Computed values

| compound | space group | case | method | density of states within about 0.2 eV of the Fermi energy [states/eV per atom] | strain energy [meV per atom] | mean in-plane stress (negative in compression) [GPa] |
|---|---|---|---|---|---|---|
| HfTiN | Pmn21, #31 | -1.2% biaxial strain in the (010) plane | GGA-PBEsol | 0.459 | 3.476 | -3.271 |